First-principles data

(11-20) CdInPSe surface (space group R3m, rhombohedral), 10.5 Å film by r2SCAN meta-GGA → γ_surf 0.53 J m⁻²
(100) NbPd2 surface (space group I4/mmm, tetragonal), 5.0 Å film by r2SCAN+D3(BJ) → γ_surf 2.77 J m⁻²
(11-20) Sc4Ir3Ag surface (space group R-3m, rhombohedral), 4.6 Å film by r2SCAN meta-GGA → γ_surf 1.52 J m⁻²
(101) Fe2Ni3Cu surface (space group P4/mmm, tetragonal), 12.1 Å film by r2SCAN meta-GGA → γ_surf 2.40 J m⁻²
(110) NbCr surface (space group Pm-3m, cubic), 6.5 Å film by DFT (PBEsol) → γ_surf 2.88 J m⁻²
(100) V2Sn surface (space group I4/mmm, tetragonal), 8.1 Å film by DFT (PBEsol) → γ_surf 2.17 J m⁻²
(001) ZrTiSn surface (space group I4/mmm, tetragonal), 7.8 Å film by DFT (PBEsol) → γ_surf 1.51 J m⁻²
Ba3SnN (space group P63/mmc), (11-20) surface, 11.3 Å film by rev-vdW-DF2 (remark: doubtful: it includes the strain energy of another functional's geometry) → γ_surf 0.55 J m⁻²
(11-20) BaCaAg2Zn2 surface (space group P-3m1, trigonal), 9.3 Å film by SevenNet-l3i5 (machine-learned potential) → γ_surf 0.49 J m⁻²
Cu2SiSe3 (space group Cc), (010) surface, 11.6 Å film by DFT (PBEsol) → γ_surf 0.38 J m⁻²
(10-10) Sc4Rh2AuCu surface (space group R-3m, rhombohedral), 6.6 Å film by r2SCAN meta-GGA → γ_surf 1.56 J m⁻²
Nb4W3 (space group R-3m), (0001) surface, 19.4 Å film by r2SCAN meta-GGA → γ_surf 3.30 J m⁻²
(11-20) Zr4RuAlC2 surface (space group P-6m2, hexagonal), 8.1 Å film by r2SCAN+SOC (remark: doubtful: it includes the strain energy of another functional's geometry) → γ_surf 1.97 J m⁻²
(10-10) Ca3RhGa3Ge2 surface (space group P-62m, hexagonal), 17.8 Å film by HSE06 hybrid DFT (remark: doubtful: it includes the strain energy of another functional's geometry) → γ_surf 0.95 J m⁻²
(100) Ti2WB2 surface (space group P4/mbm, tetragonal), 9.0 Å film by r2SCAN+D3(BJ)-ATM → γ_surf 3.84 J m⁻²
(110) Ru2Rh2NiAl5 surface (space group P4mm, tetragonal), 8.4 Å film by PET-OMat-S (machine-learned potential) → γ_surf 1.94 J m⁻²
(110) Ag3CuAl3 surface (space group I4mm, tetragonal), 8.4 Å film by r2SCAN meta-GGA → γ_surf 0.99 J m⁻²
Ta2WCu (space group P4/mmm), (110) surface, 6.9 Å film by EAM (force field) → γ_surf 2.16 J m⁻²
(100) CaMnSb2 surface (space group P4/nmm, tetragonal), 6.4 Å film by HISS (remark: not the ground state; doubtful: it includes the strain energy of another functional's geometry) → γ_surf 1.18 J m⁻²
Mg2ZnO3 (space group Cmc21), (110) surface, 9.8 Å film by DFT-LDA → γ_surf 1.59 J m⁻²
(11-20) Ta2NbSiC4 surface (space group P3m1, trigonal), 4.9 Å film by r2SCAN meta-GGA → γ_surf 1.97 J m⁻²
Ru2CoNiAl4 (space group I4/mmm), (100) surface, 8.3 Å film by DFT (PBEsol) → γ_surf 2.33 J m⁻²
(11-20) TiTaCN surface (space group R3m, rhombohedral), 4.6 Å film by BEEF-vdW (remark: doubtful: it includes the strain energy of another functional's geometry) → γ_surf 3.13 J m⁻²
Ti5MoCu2 (space group I4/mmm), (100) surface, 11.1 Å film by WC (remark: doubtful: it includes the strain energy of another functional's geometry) → γ_surf 2.07 J m⁻²